Calculated properties

crystal, space group, system, lab value, theory, result
K2LiInSb2, P-4m2, -, -, PBE, crystal density 3.81 g/cc; decomposition energy (negative if stable) -51 meV per atom; cohesive energy per atom 2.35 eV/atom; electronic density of states at the Fermi level N(EF) 0.02 per eV per atom
CaTa2O6, "Pmc21, #26", -, -, r2SCAN, crystal density 7.12 g/cc; decomposition energy (negative if stable) 28 meV per atom; cohesive energy per atom 7.16 eV/atom
La2CdAl3, "Pmma, #51", -, -, r2SCAN, crystal density 5.60 g/cc; decomposition energy (negative if stable) 20 meV per atom; cohesive energy per atom 3.77 eV/atom; electronic density of states at the Fermi level N(EF) 0.56 per eV per atom
EuHBr, "P4/nmm, #129", -, -, r2SCAN, crystal density 6.21 g/cc; decomposition energy (negative if stable) -37 meV per atom; cohesive energy per atom 3.51 eV/atom
Re2N, P63/mmc, -, -, r2SCAN, crystal density 18.74 g/cc; decomposition energy (negative if stable) 46 meV per atom; electronic density of states at the Fermi level N(EF) 0.34 per eV per atom
ordered In0.5Ga0.5S, "R3m, #160", -, -, r2SCAN+rVV10, crystal density 4.33 g/cc; cohesive energy per atom 3.65 eV/atom
Sr(OH)F·H2O, "Cm, #8", -, -, r2SCAN+rVV10, crystal density 3.00 g/cc; decomposition energy (negative if stable) 59 meV per atom; cohesive energy per atom 4.27 eV/atom
Na2SrSn, "F-43m, #216", -, -, r2SCAN, crystal density 3.39 g/cc; decomposition energy (negative if stable) 40 meV per atom; cohesive energy per atom 2.19 eV/atom
Ca5Si3, "I4/mcm, #140", -, "density 2.22 g/cm³ (Cr5B3 type, single crystal, X-ray density)", r2SCAN, crystal density 2.19 g/cc; decomposition energy (negative if stable) -4 meV per atom; cohesive energy per atom 3.62 eV/atom; electronic density of states at the Fermi level N(EF) 0.25 per eV per atom
PrB3, "P2/m, #10", no spin, -, PBE, crystal density 5.48 g/cc; electronic density of states at the Fermi level N(EF) 0.33 per eV per atom
AgInF4, I41/amd, -, -, r2SCAN, crystal density 6.31 g/cc; cohesive energy per atom 3.65 eV/atom
K2LiCrI6, "C2/m, #12", -, -, r2SCAN+rVV10, crystal density 4.33 g/cc; cohesive energy per atom 2.72 eV/atom; electronic density of states at the Fermi level N(EF) 0.272 per eV per atom